- amorphous InGaZnO$_{4}$ with 6.9 OH/nm², reaction O-H* + O-ZnEt* → (O)2Zn* + C2H6 (later ligand exchange; following O-H* + ZnEt2 → O-ZnEt* + C2H6; the grafted Zn is bonded to two O of the surface), 1.16 nm² cell: ωB97M-V//r2SCAN+rVV10 (remark: r2SCAN+rVV10 missed its lab check on barriers; a higher saddle may lie on the way; may be largely strain; one patch of a glass that a learned potential made) activation barrier 1.92 eV, reverse barrier (from the adsorbed products) 1.02 eV